Compound  Symmetry  Functional  Formation energy [eV per atom]
Sr11Os4O24  I4_1/a  DFT-r2SCAN  -2.40
La2Ag3In5  Cmc21  DFT-r2SCAN  -0.44